Calculated properties

Within r2SCAN, double perovskite Sr₂GdSbO₆ (remark: the magnetic order is undecided) is found to have a net moment of 0.00 μB/atom.
Co₂Mn₃F₁₀ [C2/m] was studied in PBE+U (remark: the magnetic order is undecided), where its net moment equals 0.60 μB/atom.
Be₂PtS₃ [P4₂/mmc] was studied in HSEsol, where its net moment equals 0.00 μB/atom.
Within PBE, SiB4N5 [Imm2] is found to have a net moment of 0.00 μB/atom.
Within r2SCAN, NiCoSe₂ [P3̄m1] is found to have a net moment of 0.25 μB/atom.
Within r²SCANh, NaLaAlF₇ [P2₁] is found to have a net moment of 0.00 μB/atom.
Cs₂NaGaAs₂ [Ibam] was studied in HSEsol, where its net moment equals 0.00 μB/atom.
Within r2SCAN, K₃NaOs₂O₉ [P6₃/mmc] (remark: the magnetic order is undecided) is found to have a net moment of 0.13 μB/atom.
Within r2SCAN, Na2UF6 [Immm] is found to have a net moment of 0.00 μB/atom.
MnFeO3(OH) [P21] was studied in r²SCAN+U, where its net moment equals 0.00 μB/atom.
Within r2SCAN, IrOsSbTe₃ [P2₁] is found to have a net moment of 0.00 μB/atom.
Within r2SCAN, lithium sulphate [Cmcm] is found to have a net moment of 0.00 μB/atom.